DFT results

compound & space group & functional & remark & energy relative to the composition-weighted average of Fe3Ir8 and Ru3Ir8 in their C2/m forms [meV atom⁻¹] \\
\hline
FeRu2Ir8 & Cm & HSE06 hybrid DFT & not the ground state; doubtful: it includes the strain energy of another functional's geometry & 8.404 \\